Simulation summary

Within LAK on r2SCAN geometries, an O atom (bonded to 1 In, 1 Ga and 1 Zn; 2.85 Å from the defect) at interstitial H (charge -1; as a hydroxyl; nearest metals Ga at 2.5 Å, In at 2.7 Å, In at 2.9 Å, In at 2.9 Å and In at 2.9 Å) in amorphous InGaZnO_x (In/Ga/Zn molar ratio 10/1/1) (remark: such values missed their lab check; a learned potential made the glass; metals trap two of the electrons, and in HSE06 such forms are almost never as stable as charge +1; the sign means little, as η is near 1) is found to have a quadrupole coupling C_Q of ¹⁷O of -3.83 MHz.
Within r2SCAN meta-GGA, an O atom (bonded to 1 Ga and 3 Zn; to 1 Ga and 2 Zn without the defect; 3.15 Å from the defect) at interstitial H (charge -1; as a hydroxyl; nearest metals Zn at 2.2 Å, Zn at 2.4 Å, Zn at 2.4 Å, Zn at 2.4 Å and Zn at 2.8 Å) in amorphous Ga-Zn-O with Ga:Zn = 1:5 (remark: such values missed their lab check; a learned potential made the glass; it may ionize in a larger cell; metals trap two of the electrons, and in HSE06 such forms are almost never as stable as charge +1; includes a lasting rearrangement of the glass) is found to have a quadrupole coupling C_Q of ¹⁷O of 3.24 MHz and a field-gradient asymmetry η of 0.76.
Within LAK on r2SCAN geometries, an O atom (bonded to 4 Zn; 3.18 Å from the defect) at interstitial H (charge -1; as H on metal; nearest metals Zn at 1.7 Å, Zn at 1.7 Å, Zn at 1.9 Å, Zn at 3.1 Å and Zn at 3.2 Å) in amorphous In-Zn-O with In:Zn = 1:5 (remark: such values missed their lab check; a learned potential made the glass; usually not the lowest form at this charge; the sign means little, as η is near 1) is found to have a quadrupole coupling C_Q of ¹⁷O of -2.96 MHz.
Within HSE06 on r2SCAN geometries, an O atom (bonded to 2 In, 1 Ga and 1 Zn; 3.19 Å from the defect) at an O vacancy (charge 0; the missing O was bonded to 1 In, 1 Ga and 1 Zn; nearest metals Ga at 1.7 Å, Zn at 1.9 Å, In at 2.4 Å, Zn at 3.0 Å and Zn at 3.5 Å) in amorphous InGaZnO_x (In/Ga/Zn molar ratio 4/2/3) (remark: such values missed their lab check; a learned potential made the glass) is found to have a quadrupole coupling C_Q of ¹⁷O of 3.31 MHz.
An O atom (bonded to 3 Zn at 1.86 to 1.93 Å) in amorphous InGaZnO_x (In/Ga/Zn molar ratio 1/3/6) (quenched sample no. 8, free of defects) was studied in LAK on r2SCAN geometries (remark: such values missed their lab check; a learned potential made the glass), where its quadrupole coupling C_Q of ¹⁷O equals 4.10 MHz.
Within LAK on r2SCAN geometries, an O atom (bonded to 3 In and 1 Zn; 3.03 Å from the defect) at an O vacancy (charge +2; the missing O was bonded to 4 In; nearest metals In at 2.3 Å, In at 2.4 Å, In at 2.5 Å, In at 2.8 Å and Zn at 3.4 Å) in amorphous In-Zn-O with In:Zn = 2:1 (remark: such values missed their lab check; a learned potential made the glass) is found to have a quadrupole coupling C_Q of ¹⁷O of -1.79 MHz.
Within HSE06 on r2SCAN geometries, an O atom (bonded to 1 Ga and 2 Zn; to 2 Ga and 2 Zn without the defect; 2.13 Å from the defect) at an O vacancy (charge 0; the missing O was bonded to 2 Ga and 2 Zn; nearest metals Zn at 2.1 Å, Ga at 2.2 Å, Ga at 2.2 Å, Zn at 2.3 Å and Ga at 3.5 Å) in amorphous Ga-Zn-O with Ga:Zn = 2:1 (remark: such values missed their lab check; a learned potential made the glass; the sign means little, as η is near 1) is found to have a quadrupole coupling C_Q of ¹⁷O of -4.88 MHz.
An O atom (bonded to 1 In and 3 Zn; 3.77 Å from the defect) at an O vacancy (charge +2; the missing O was bonded to 2 In and 2 Zn; nearest metals Zn at 2.2 Å, Zn at 2.2 Å, Ga at 2.7 Å, In at 2.8 Å and In at 2.9 Å) in amorphous InGaZnO_x (In/Ga/Zn molar ratio 1/1/4) was studied in r2SCAN meta-GGA (remark: such values missed their lab check; a learned potential made the glass), where its quadrupole coupling C_Q of ¹⁷O equals 2.81 MHz and its field-gradient asymmetry η equals 0.24.
An O atom (bonded to 3 In and 1 Ga; 2.79 Å from the defect) at an O vacancy holding one H (charge -1; as H on metal; the missing O was bonded to 2 In and 2 Ga; nearest metals In at 1.9 Å, Ga at 2.1 Å, In at 2.2 Å, Ga at 2.3 Å and Ga at 3.4 Å) in amorphous In-Ga-O with In:Ga = 2:1 was studied in HSE06 on r2SCAN geometries (remark: such values missed their lab check; a learned potential made the glass; it may ionize in a larger cell; metals trap two of the electrons, and in HSE06 such forms are almost never as stable as charge +1; includes a lasting rearrangement of the glass), where its quadrupole coupling C_Q of ¹⁷O equals 3.11 MHz.
Within LAK on r2SCAN geometries, an O atom (bonded to 4 In; 3.63 Å from the defect) at interstitial H (charge -1; as H on metal; nearest metals Ga at 1.6 Å, Ga at 2.9 Å, In at 3.0 Å, Zn at 3.5 Å and Ga at 3.5 Å) in amorphous InGaZnO_x (In/Ga/Zn molar ratio 3/2/1) (remark: such values missed their lab check; a learned potential made the glass; usually not the lowest form at this charge) is found to have a quadrupole coupling C_Q of ¹⁷O of 3.02 MHz.
Within r2SCAN with semicore states, an O atom (bonded to 1 Ga and 3 Zn at 1.84 to 2.15 Å) in amorphous Ga-Zn-O with Ga:Zn = 1:1 (quenched sample no. 3, free of defects) (remark: such values missed their lab check; a learned potential made the glass) is found to have a quadrupole coupling C_Q of ¹⁷O of -3.07 MHz.
Within r2SCAN meta-GGA, an O atom (bonded to 3 Ga; 2.62 Å from the defect) at an O vacancy (charge +2; the missing O was bonded to 1 In and 2 Ga; nearest metals In at 1.8 Å, Ga at 2.2 Å, Ga at 2.5 Å, In at 3.2 Å and Ga at 3.5 Å) in amorphous InGaZnO_x (In/Ga/Zn molar ratio 1/4/1) (remark: such values missed their lab check; a learned potential made the glass; includes a lasting rearrangement of the glass) is found to have a quadrupole coupling C_Q of ¹⁷O of 5.95 MHz and a field-gradient asymmetry η of 0.21.
An O atom (bonded to 4 In; 3.40 Å from the defect) at interstitial H (charge -1; as a hydroxyl; nearest metals In at 2.6 Å, In at 2.7 Å, In at 2.7 Å, In at 2.9 Å and In at 3.5 Å) in glassy In$_2$O$_3$ was studied in r2SCAN meta-GGA (remark: such values missed their lab check; a learned potential made the glass; it may ionize in a larger cell; metals trap two of the electrons, and in HSE06 such forms are almost never as stable as charge +1; includes a lasting rearrangement of the glass), where its quadrupole coupling C_Q of ¹⁷O equals 2.85 MHz and its field-gradient asymmetry η equals 0.86.
Within r2SCAN meta-GGA, an O atom (bonded to 4 In; 3.22 Å from the defect) at interstitial H (charge -1; as a hydroxyl; nearest metals Zn at 2.4 Å, Zn at 2.4 Å, Zn at 2.5 Å, In at 2.5 Å and In at 3.1 Å) in amorphous In-Zn-O with In:Zn = 5:1 (remark: such values missed their lab check; a learned potential made the glass; metals trap two of the electrons, and in HSE06 such forms are almost never as stable as charge +1; includes a lasting rearrangement of the glass) is found to have a quadrupole coupling C_Q of ¹⁷O of 1.39 MHz and a field-gradient asymmetry η of 0.49.
An O atom (bonded to 2 In and 1 Zn; 3.30 Å from the defect) at an O vacancy (charge +2; the missing O was bonded to 2 In and 2 Zn; nearest metals In at 2.4 Å, In at 2.4 Å, Zn at 2.6 Å, Zn at 3.4 Å and Zn at 3.5 Å) in amorphous InGaZnO_x (In/Ga/Zn molar ratio 2/1/3) was studied in LAK on r2SCAN geometries (remark: such values missed their lab check; a learned potential made the glass), where its quadrupole coupling C_Q of ¹⁷O equals 5.15 MHz.
Within HSE06 on r2SCAN geometries, an O atom (bonded to 2 Ga and 1 Zn; 3.88 Å from the defect) at interstitial H (charge -1; as a hydroxyl; nearest metals Zn at 2.4 Å, Zn at 2.5 Å, Zn at 2.5 Å, Ga at 2.5 Å and Zn at 2.9 Å) in amorphous InGaZnO_x (In/Ga/Zn molar ratio 1/1/2) (remark: such values missed their lab check; a learned potential made the glass; it may ionize in a larger cell; metals trap two of the electrons, and in HSE06 such forms are almost never as stable as charge +1) is found to have a quadrupole coupling C_Q of ¹⁷O of 5.58 MHz.
Within LAK on r2SCAN geometries, an O atom (bonded to 1 In, 1 Ga and 2 Zn; 2.85 Å from the defect) at an O vacancy (charge 0; the missing O was bonded to 3 In and 1 Zn; nearest metals In at 1.9 Å, In at 2.2 Å, Zn at 2.5 Å, In at 2.6 Å and Ga at 3.2 Å) in amorphous InGaZnO_x (In/Ga/Zn molar ratio 4/1/1) (remark: such values missed their lab check; a learned potential made the glass) is found to have a quadrupole coupling C_Q of ¹⁷O of 3.92 MHz.
Within r2SCAN meta-GGA, an O atom (bonded to 1 In and 3 Zn; 3.58 Å from the defect) at interstitial H (charge -1; as a hydroxyl; nearest metals Zn at 2.4 Å, Zn at 2.9 Å, In at 2.9 Å, Zn at 2.9 Å and In at 3.0 Å) in amorphous In-Zn-O with In:Zn = 1:3 (remark: such values missed their lab check; a learned potential made the glass; it may ionize in a larger cell; metals trap two of the electrons, and in HSE06 such forms are almost never as stable as charge +1; includes a lasting rearrangement of the glass) is found to have a quadrupole coupling C_Q of ¹⁷O of 2.60 MHz and a field-gradient asymmetry η of 0.25.
An O atom (bonded to 1 Ga and 3 Zn at 1.91 to 2.06 Å) in amorphous Ga-Zn-O with Ga:Zn = 1:2 (quenched sample no. 6, free of defects) was studied in LAK on r2SCAN geometries (remark: such values missed their lab check; a learned potential made the glass; the sign means little, as η is near 1), where its quadrupole coupling C_Q of ¹⁷O equals 1.58 MHz.
Within LAK on r2SCAN geometries, an O atom (bonded to 2 Ga and 1 Zn; 3.31 Å from the defect) at an O vacancy (charge 0; the missing O was bonded to 1 In and 2 Ga; nearest metals Ga at 1.4 Å, Ga at 1.5 Å, In at 3.3 Å, In at 3.4 Å and Ga at 3.5 Å) in amorphous InGaZnO_x (In/Ga/Zn molar ratio 1/2/1) (remark: such values missed their lab check; a learned potential made the glass; includes a lasting rearrangement of the glass) is found to have a quadrupole coupling C_Q of ¹⁷O of 3.84 MHz.
Within HSE06 on r2SCAN geometries, an O atom (bonded to 1 In and 2 Ga; 3.93 Å from the defect) at an O vacancy holding two H (charge 0; as two H on metals; the missing O was bonded to 1 In and 2 Ga; nearest metals Ga at 2.0 Å, In at 2.1 Å, Ga at 2.5 Å, In at 3.0 Å and Ga at 3.4 Å) in amorphous InGaZnO_x (In/Ga/Zn molar ratio 2/3/1) (remark: such values missed their lab check; a learned potential made the glass) is found to have a quadrupole coupling C_Q of ¹⁷O of 5.45 MHz.
An O atom (bonded to 1 In and 2 Ga; 2.67 Å from the defect) at interstitial H (charge +1; as a hydroxyl; nearest metals Ga at 2.2 Å, Ga at 2.5 Å, In at 2.6 Å, Ga at 2.8 Å and Ga at 3.0 Å) in amorphous In-Ga-O with In:Ga = 1:5 was studied in HSE06 on r2SCAN geometries (remark: such values missed their lab check; a learned potential made the glass), where its quadrupole coupling C_Q of ¹⁷O equals 4.65 MHz.
Within HSE06 on r2SCAN geometries, an O atom (bonded to 3 In and 1 Zn; 3.24 Å from the defect) at interstitial H (charge +1; as a hydroxyl; nearest metals Zn at 2.4 Å, In at 2.5 Å, Zn at 2.7 Å, In at 2.8 Å and Ga at 2.8 Å) in amorphous InGaZnO_x (In/Ga/Zn molar ratio 3/1/2) (remark: such values missed their lab check; a learned potential made the glass) is found to have a quadrupole coupling C_Q of ¹⁷O of -1.72 MHz.
Within HSE06 on r2SCAN geometries, an O atom (bonded to 1 In and 3 Zn; to 2 In and 1 Zn without the defect; 2.48 Å from the defect) at an O vacancy with one H 3.5 Å away (charge -1; as H on metal; the missing O was bonded to 2 In and 1 Zn; the metals nearest to the vacant site are In at 1.6 Å, Zn at 1.7 Å, Zn at 1.8 Å, In at 3.6 Å and Zn at 4.0 Å) in amorphous InGaZnO_x (In/Ga/Zn molar ratio 2/1/2) (remark: such values missed their lab check; a learned potential made the glass; metals trap two of the electrons, and in HSE06 such forms are almost never as stable as charge +1) is found to have a quadrupole coupling C_Q of ¹⁷O of 4.09 MHz.
Within LAK on r2SCAN geometries, an O atom (bonded to 1 In, 1 Ga and 1 Zn at 1.88 to 2.10 Å) in amorphous In-Ga-Zn oxide (In:Ga:Zn = 3:1:1) (defect-free, quenched sample 8) (remark: such values missed their lab check; a learned potential made the glass) is found to have a quadrupole coupling C_Q of ¹⁷O of 3.08 MHz.
An O atom (bonded to 4 In at 2.12 to 2.29 Å) in amorphous In-Ga oxide (In:Ga = 3:1) (defect-free, quenched sample 8) was studied in LAK on r2SCAN geometries (remark: such values missed their lab check; a learned potential made the glass), where its quadrupole coupling C_Q of ¹⁷O equals 2.37 MHz.
Within r2SCAN meta-GGA, an O atom (bonded to 2 In and 2 Zn; to 2 In and 1 Zn without the defect; 2.75 Å from the defect) at interstitial H (charge -1; as a hydroxyl; nearest metals Zn at 2.4 Å, Zn at 2.4 Å, Zn at 2.4 Å, Zn at 2.4 Å and In at 2.5 Å) in amorphous In-Zn-O with In:Zn = 1:2 (remark: such values missed their lab check; a learned potential made the glass; it may ionize in a larger cell; metals trap two of the electrons, and in HSE06 such forms are almost never as stable as charge +1) is found to have a quadrupole coupling C_Q of ¹⁷O of 2.39 MHz and a field-gradient asymmetry η of 0.76.
Within r2SCAN with semicore states, an O atom (bonded to 2 In and 1 Zn at 1.97 to 2.06 Å) in amorphous In-Ga-Zn oxide (In:Ga:Zn = 5:1:6) (defect-free, quenched sample 7) (remark: such values missed their lab check; a learned potential made the glass) is found to have a quadrupole coupling C_Q of ¹⁷O of 6.30 MHz.
An O atom (bonded to 2 Ga and 1 Zn; 2.52 Å from the defect) at an O vacancy with one H 2.4 Å away (charge -1; as H on metal; the missing O was bonded to 3 Ga; the metals nearest to the vacant site are Ga at 1.5 Å, Ga at 1.7 Å, Ga at 2.1 Å, Ga at 3.1 Å and Zn at 3.4 Å) in amorphous Ga-Zn-O with Ga:Zn = 5:1 was studied in LAK on r2SCAN geometries (remark: such values missed their lab check; a learned potential made the glass; metals trap two of the electrons), where its quadrupole coupling C_Q of ¹⁷O equals 5.00 MHz.
Within LAK on r2SCAN geometries, an O atom (bonded to 3 Ga; 1.53 Å from the defect) at interstitial H (charge -1; as a hydroxyl; nearest metals Ga at 2.4 Å, Ga at 2.4 Å, Ga at 2.6 Å, Ga at 2.6 Å and Ga at 2.6 Å) in amorphous Ga2O3 (remark: such values missed their lab check; a learned potential made the glass; metals trap two of the electrons; includes a lasting rearrangement of the glass) is found to have a quadrupole coupling C_Q of ¹⁷O of 3.68 MHz.
Within LAK on r2SCAN geometries, an O atom (bonded to 1 Ga and 3 Zn; 3.20 Å from the defect) at an O vacancy with one H 3.5 Å away (charge -1; as H on metal; the missing O was bonded to 3 In and 1 Zn; the metals nearest to the vacant site are Zn at 1.5 Å, Zn at 1.7 Å, Zn at 1.8 Å, Zn at 2.4 Å and Zn at 3.2 Å) in amorphous InGaZnO4 (remark: such values missed their lab check; a learned potential made the glass; metals trap two of the electrons, and in HSE06 such forms are almost never as stable as charge +1; includes a lasting rearrangement of the glass) is found to have a quadrupole coupling C_Q of ¹⁷O of 1.51 MHz.
Within r2SCAN with semicore states, an O atom (bonded to 1 In and 3 Ga at 1.95 to 2.24 Å) in amorphous In-Ga-O with In:Ga = 1:2 (quenched sample no. 6, free of defects) (remark: such values missed their lab check; a learned potential made the glass) is found to have a quadrupole coupling C_Q of ¹⁷O of -2.41 MHz.